crystal; space group; case; theory; remark; result
Cd2Zn3Te5; I-4m2; +2.4% shear strain between [100] and [001]; DFT-PBEsol; without LO-TO splitting; top optical phonon 190 cm⁻¹
Cu₂CdGeSe₃Te; Cm, No. 8; -; DFT-r2SCAN; without LO-TO splitting; top optical phonon 254 cm⁻¹
Mg₂HgI₆; C2/m, No. 12; -; rVV10; -; volume 35.8 Å³ per atom
MgY₃O; Pm3̄m, No. 221; -; DFT-HSE06; -; volume 22.5 Å³ per atom
InN; F-43m; -1% uniaxial strain along [110]; GFN1-xTB (tight binding); -; "energy relative to the unstrained cell 0.451 meV/atom; uniaxial stress, positive in tension -0.842 GPa"
LaCo₂Ga₂B; P4/mmm, No. 123; [100], [001] shear strain component = +2.25%; DFT-r2SCAN; -; net moment 0.30 μB per atom
TiSi₂C₃; P6₃mc, No. 186; -; DD-r2SCANH; -; calculated smallest direct gap 2.297 eV
BeZnSnSiAs4; I-4; -; r2SCAN+D3(BJ); -; hole mass (harmonic mean over directions) 0.173 m_e